First-principles data

Cs2SnS3 [C2/m] was studied in r2SCAN+rVV10, where its incompressibility equals 17 GPa.